Calculated properties

monoclinic MoAl4 (No. 8); SevenNet-l3i5 (machine-learned potential); enthalpy of formation: -0.30 eV per atom
monoclinic Ta4VS8 (No. 8); AM05 (remark: doubtful: it includes the strain energy of another functional's geometry); enthalpy of formation: -1.02 eV per atom
monoclinic Hg8Zn4Se6TeS5 (No. 8); DFT-PBEsol; enthalpy of formation: -0.31 eV per atom
monoclinic CsAuClF2 (No. 12); r2SCAN+SOC; enthalpy of formation: -1.71 eV per atom
cubic Ti6CSb2 (No. 225); PET-OMat-S (machine-learned potential); enthalpy of formation: -0.50 eV per atom
rhombohedral Ta2CSb2 (No. 166); MACE-MPA-0 (machine-learned potential) (remark: doubtful: it includes the strain energy of another functional's geometry); enthalpy of formation: -0.37 eV per atom
monoclinic VSn2PtS8 (No. 8); DFT-r2SCAN (remark: doubtful: it includes the strain energy of another functional's geometry); enthalpy of formation: -0.59 eV per atom
tetragonal MgZr2Ir3 (No. 123); DFT-HSE06 (remark: doubtful: it includes the strain energy of another functional's geometry); enthalpy of formation: -0.89 eV per atom
DyAl2Si2 (P-3m1); DFT-PBEsol (remark: not the ground state); enthalpy of formation: -0.42 eV per atom
CaPd2NiGa4 (R-3m); DFT-PBEsol; enthalpy of formation: -0.56 eV per atom
La2RhSn4 (Amm2); optB88-vdW (remark: doubtful: it includes the strain energy of another functional's geometry); enthalpy of formation: -0.60 eV per atom
monoclinic TiMo3 (No. 11); PET-MAD-S 1.6 (machine-learned potential); enthalpy of formation: -0.16 eV per atom
orthorhombic YSc5Rh3Pd3 (No. 44); PET-MAD-S 1.6 (machine-learned potential); enthalpy of formation: -0.98 eV per atom
rhombohedral Fe4Ni3 (No. 160); DFT-PBEsol; enthalpy of formation: 0.05 eV per atom
orthorhombic Zn3TeS2 (No. 36); DFT-HSE06; enthalpy of formation: -0.80 eV per atom
rhombohedral Ta2RuCoSi2 (No. 166); r2SCAN+rVV10; enthalpy of formation: -0.13 eV per atom
monoclinic Pt3Cu4 (No. 12); DFT-r2SCAN; enthalpy of formation: -0.13 eV per atom
monoclinic Ba2AlGa3Se8 (No. 6); AM05 (remark: doubtful: it includes the strain energy of another functional's geometry); enthalpy of formation: -1.21 eV per atom
orthorhombic Ag2BiSbSe4 (No. 74); SG4 (remark: doubtful: it includes the strain energy of another functional's geometry); enthalpy of formation: -0.20 eV per atom
monoclinic ZnCd5S2SeTe3 (No. 8); PET-OMat-S (machine-learned potential); enthalpy of formation: -0.53 eV per atom
trigonal RuRh4Pt7 (No. 164); DFT-r2SCAN; enthalpy of formation: 0.01 eV per atom
orthorhombic Cd2GeAs4 (No. 62); optB88-vdW (remark: doubtful: it includes the strain energy of another functional's geometry); enthalpy of formation: -0.05 eV per atom
monoclinic HfZr3S6Se2 (No. 10); GAM (remark: doubtful: it includes the strain energy of another functional's geometry); enthalpy of formation: -1.05 eV per atom
SrInBF6 (P1); rVV10; enthalpy of formation: -3.03 eV per atom
tetragonal MgAg2SiTe4 (No. 121); DFT-PBEsol; enthalpy of formation: -0.22 eV per atom
WPt5Zn4 (P4/mmm); DFT-HSE06 (remark: doubtful: it includes the strain energy of another functional's geometry); enthalpy of formation: -0.62 eV per atom
Ti4InGeN2 (P-6m2); PET-OMAD-S (machine-learned potential); enthalpy of formation: -1.31 eV per atom
trigonal Mg2Pd4In3 (No. 164); DFT-HSE06 (remark: doubtful: it includes the strain energy of another functional's geometry); enthalpy of formation: -0.72 eV per atom
rhombohedral Ti4Ir2Co (No. 166); DFT-r2SCAN; enthalpy of formation: -0.68 eV per atom
monoclinic SnPb5S3Te3 (No. 8); DFT (LDA) (remark: doubtful: it includes the strain energy of another functional's geometry); enthalpy of formation: -0.40 eV per atom
InGa4As4Sb (Imm2); DFT-PBEsol; enthalpy of formation: -0.23 eV per atom
monoclinic GdBiO4 (No. 14); SevenNet-l3i5 (machine-learned potential); enthalpy of formation: -1.99 eV per atom